First-principles data

Calculations on a bilayer of α-In2Se3 (fourfold side down) sliding from AbBcA BaAcB to AbBcA CbBaC stacking (atomic planes listed from the bottom, A/B/C for anions and a/b/c for cations) with r2SCAN+rVV10 (remark: not checked against measurements) yield a magnitude of the electrostatic potential step across a lone α-In2Se3 layer on this lattice of 1.364 V.